Relaxed structures from a DFT study of CH3N(CH3)CH2CH adsorbed on Co/Si-terminated CoSi2(110)

They can include metastable forms and reference structures, such as a clean host or a free molecule. Learned potentials proposed many of the starting structures, and made any amorphous part.

A slab (C4Co30H9NSi60), relaxed in rev-vdW-DF2 with the first 54 atoms held:
104
Lattice="11.3475 0 0 -3.7825 10.6985 0 0 0 25" pbc="T T F"
Co 0 0 6
Si 6.935 0.446 6
Si 9.456 1.337 6
Co 5.043 1.783 6
Si 0.63 2.229 6
Si 3.152 3.12 6
Co -1.261 3.566 6
Si 5.674 4.012 6
Si 8.195 4.904 6
Co 3.783 5.349 6
Si -0.63 5.795 6
Si 1.891 6.687 6
Co -2.522 7.132 6
Si 4.413 7.578 6
Si 6.935 8.47 6
Co 2.522 8.915 6
Si -1.891 9.361 6
Si 0.63 10.253 6
Si 1.261 0.446 7.891
Co 8.195 0.892 7.891
Si 3.783 1.337 7.891
Si 6.304 2.229 7.891
Co 1.891 2.675 7.891
Si 8.826 3.12 7.891
Si 0 4.012 7.891
Co 6.935 4.458 7.891
Si 2.522 4.904 7.891
Si 5.043 5.795 7.891
Co 0.63 6.241 7.891
Si 7.565 6.687 7.891
Si -1.261 7.578 7.891
Co 5.674 8.024 7.891
Si 1.261 8.47 7.891
Si 3.782 9.361 7.891
Co -0.63 9.807 7.891
Si 6.304 10.253 7.891
Co 0 0 9.783
Si 6.935 0.446 9.783
Si 9.456 1.337 9.783
Co 5.043 1.783 9.783
Si 0.63 2.229 9.783
Si 3.152 3.12 9.783
Co -1.261 3.566 9.783
Si 5.674 4.012 9.783
Si 8.195 4.904 9.783
Co 3.783 5.349 9.783
Si -0.63 5.795 9.783
Si 1.891 6.687 9.783
Co -2.522 7.132 9.783
Si 4.413 7.578 9.783
Si 6.935 8.47 9.783
Co 2.522 8.915 9.783
Si -1.891 9.361 9.783
Si 0.63 10.253 9.783
Co 8.152 0.917 11.632
Co 1.903 2.665 11.599
Co 0.631 6.225 11.634
Si 3.809 9.372 11.649
Si 1.256 0.448 11.716
Si 8.843 3.126 11.698
Si -0.002 3.997 11.696
Co 6.931 4.436 11.652
Si 2.534 4.905 11.682
Si 5.049 5.786 11.687
Si 7.579 6.67 11.681
Si -1.256 7.589 11.707
Co 5.704 8.027 11.666
Si 1.264 8.448 11.683
Co -0.631 9.811 11.655
Si 6.286 10.28 11.676
Si 3.809 1.343 11.765
Si 6.233 2.22 11.775
Co 11.277 0.068 13.539
Si 9.38 1.349 13.549
Si 0.681 2.275 13.549
Si 3.073 3.139 13.488
Si 8.21 4.896 13.537
Si -0.615 5.804 13.536
Si 1.918 6.69 13.514
Co 8.817 7.116 13.534
Si 4.421 7.535 13.518
Si 7.004 8.521 13.54
Co 2.607 8.913 13.489
Si 0.701 10.216 13.474
Si 6.945 0.462 13.555
Co -1.251 3.553 13.577
Si 5.719 4.019 13.564
Co 3.804 5.319 13.558
Si -1.895 9.423 13.625
Co 4.99 1.808 13.779
C -0.519 9.922 14.928
H 2.353 1.131 15.428
H -0.24 9.02 15.496
C 3.146 0.462 15.801
N 4.41 1.294 15.825
H 1.898 10.292 16.032
H 3.318 3.086 16.171
C 5.468 0.541 16.543
H 6.388 1.139 16.567
C 4.141 2.517 16.622
H 5.04 3.146 16.636
H 2.894 0.196 16.847
H 5.137 0.326 17.576
H 3.868 2.241 17.657

A slab (C4Co30H9NSi60), relaxed in rev-vdW-DF2 with the first 54 atoms held:
104
Lattice="11.3475 0 0 -3.7825 10.6985 0 0 0 25" pbc="T T F"
Co 0 0 6
Si 6.935 0.446 6
Si 9.456 1.337 6
Co 5.043 1.783 6
Si 0.63 2.229 6
Si 3.152 3.12 6
Co -1.261 3.566 6
Si 5.674 4.012 6
Si 8.195 4.904 6
Co 3.783 5.349 6
Si -0.63 5.795 6
Si 1.891 6.687 6
Co -2.522 7.132 6
Si 4.413 7.578 6
Si 6.935 8.47 6
Co 2.522 8.915 6
Si -1.891 9.361 6
Si 0.63 10.253 6
Si 1.261 0.446 7.891
Co 8.195 0.892 7.891
Si 3.783 1.337 7.891
Si 6.304 2.229 7.891
Co 1.891 2.675 7.891
Si 8.826 3.12 7.891
Si 0 4.012 7.891
Co 6.935 4.458 7.891
Si 2.522 4.904 7.891
Si 5.043 5.795 7.891
Co 0.63 6.241 7.891
Si 7.565 6.687 7.891
Si -1.261 7.578 7.891
Co 5.674 8.024 7.891
Si 1.261 8.47 7.891
Si 3.782 9.361 7.891
Co -0.63 9.807 7.891
Si 6.304 10.253 7.891
Co 0 0 9.783
Si 6.935 0.446 9.783
Si 9.456 1.337 9.783
Co 5.043 1.783 9.783
Si 0.63 2.229 9.783
Si 3.152 3.12 9.783
Co -1.261 3.566 9.783
Si 5.674 4.012 9.783
Si 8.195 4.904 9.783
Co 3.783 5.349 9.783
Si -0.63 5.795 9.783
Si 1.891 6.687 9.783
Co -2.522 7.132 9.783
Si 4.413 7.578 9.783
Si 6.935 8.47 9.783
Co 2.522 8.915 9.783
Si -1.891 9.361 9.783
Si 0.63 10.253 9.783
Co 8.184 0.901 11.614
Co 6.913 4.457 11.607
Co 5.675 8.029 11.625
Co -0.621 9.811 11.639
Si 1.253 0.431 11.684
Si 3.833 1.327 11.729
Si 6.269 2.212 11.748
Co 1.911 2.679 11.719
Si 8.813 3.13 11.686
Si -0.019 4.016 11.686
Si 2.545 4.92 11.716
Si 5.016 5.808 11.708
Co 0.638 6.238 11.662
Si 7.568 6.68 11.687
Si -1.27 7.58 11.693
Si 1.278 8.479 11.682
Si 3.774 9.366 11.696
Si 6.3 10.262 11.689
Si 0.51 2.195 13.453
Si 3.176 3.082 13.511
Si 5.73 4.056 13.499
Si -0.662 5.784 13.511
Si 1.901 6.735 13.51
Si 4.444 7.584 13.537
Si 6.897 8.441 13.534
Si -1.891 9.361 13.533
Si 0.635 10.236 13.51
Si 7 0.466 13.553
Si 9.4 1.308 13.571
Co 10.042 3.567 13.556
Si 8.126 4.895 13.568
Co 8.814 7.13 13.557
Co 2.528 8.934 13.567
Co 7.55 10.679 13.561
Co 5.055 1.801 13.728
Co 3.754 5.382 13.671
C 3.082 4 15.095
H 2.113 4.287 15.519
N 4.671 2.16 15.849
H 2.732 1.288 15.857
C 4.119 3.549 16.11
H 4.99 4.223 16.133
H 4.068 0.159 16.215
H 6.686 2.709 16.226
C 3.693 1.177 16.378
H 6.307 0.986 16.505
C 5.933 2.011 16.615
H 3.689 3.546 17.13
H 3.543 1.344 17.461
H 5.753 2.219 17.687
